First-principles data

SiO2 on GaN(1-100), O atom (bonded to 1 Si at 1.60 Å and 1 Ga at 1.84 Å with an angle of 124°; 3.5 Å from the defect's centre; 0.7 Å into the amorphous SiO2 from the interface) at an N vacancy with added 2 H (charge 0; spin moment 1 μB; 0.3 Å into the amorphous SiO2 from the interface) in a stack by r2SCAN ΔSCF on HSE06 geometries (remark: atoms' shifts narrowly missed their lab check; one small model of the interface; the mean of any spin-split line; atoms move off their sites; a lower structure may be missing) => ΔBE(O 1s) vs. the interior mean of defect-free amorphous SiO2 -1.31 eV